DFT results

TiVO4 [P-421m], -1% uniaxial strain along [110]
functional: PBEsol
near-Fermi-level density of states (DOS, window half-width ≈ 0.4 eV): 0.391 states/eV per atom
spin polarization near the Fermi level: 81.38 %
maximum atom-resolved spin moment: 0.744 μ_B
strain energy: 1.270 meV atom⁻¹
stress along the uniaxial loading direction (positive for tension): -4.212 GPa

Mn3S2Se [I-4m2], spins ferromagnetic
functional: PBE
remark: doubtful
near-Fermi-level density of states (DOS, window half-width ≈ 0.4 eV): 0.336 states/eV per atom
spin polarization near the Fermi level: -20.38 %

tungsten trisulphide [P6/mmm]
functional: PBE
near-Fermi-level density of states (DOS, window half-width ≈ 0.4 eV): 0.558 states/eV per atom
G_Hill: 39.36 GPa
Hill Young's modulus E_H: 99.99 GPa
second-order elastic constant C11: 151.7 GPa
second-order elastic constant C12: 36.00 GPa
second-order elastic constant C13: 19.33 GPa

Hf5N6Zr [P2/m]
functional: PBEsol
near-Fermi-level density of states (DOS, window half-width ≈ 0.4 eV): 0.295 states/eV per atom

Mo3S8Ta [Imm2], +1% strain along the [010] axis, no transverse cell relaxation
functional: r2SCAN+rVV10
near-Fermi-level density of states (DOS, window half-width ≈ 0.4 eV): 0.217 states/eV per atom

Ge5SiTi10 [Amm2], +3% biaxial strain in (100), no Poisson relaxation
functional: PBEsol
near-Fermi-level density of states (DOS, window half-width ≈ 0.4 eV): 0.751 states/eV per atom
strain energy: 31.33 meV atom⁻¹
average in-plane stress (tensile positive): 10.19 GPa

simple cubic germanium
functional: PBE+SOC
near-Fermi-level density of states (DOS, window half-width ≈ 0.4 eV): 0.477 states/eV per atom

Co3RuSi8 [Cmmm], (001) in-plane biaxial strain of -1.5%
functional: PBEsol
near-Fermi-level density of states (DOS, window half-width ≈ 0.4 eV): 0.385 states/eV per atom
average in-plane stress (tensile positive): -4.145 GPa

B4CoFe7 [Amm2], 2.5 GPa
functional: PBE
near-Fermi-level density of states (DOS, window half-width ≈ 0.4 eV): 0.795 states/eV per atom
spin polarization near the Fermi level: -17.95 %
maximum atom-resolved spin moment: 1.959 μ_B

Pt3Se8V [P-3m1], +1% axial strain in the [1-100] direction
functional: PBE+D3(BJ)
near-Fermi-level density of states (DOS, window half-width ≈ 0.4 eV): 0.384 states/eV per atom
spin polarization near the Fermi level: 42.75 %
maximum atom-resolved spin moment: 1.587 μ_B
strain energy: 0.606 meV atom⁻¹
stress along the uniaxial loading direction (positive for tension): 1.043 GPa

Co3Ni2Si10 [R-3m], -3% uniaxial strain along [1-100]
functional: r2SCAN
near-Fermi-level density of states (DOS, window half-width ≈ 0.4 eV): 0.209 states/eV per atom
strain energy: 8.302 meV atom⁻¹
stress along the uniaxial loading direction (positive for tension): -7.191 GPa

Co2Fe3Rh [Pmma], +1.6% axial strain in the [001] direction
functional: LDA
near-Fermi-level density of states (DOS, window half-width ≈ 0.4 eV): 0.909 states/eV per atom
spin polarization near the Fermi level: -56.09 %
maximum atom-resolved spin moment: 2.931 μ_B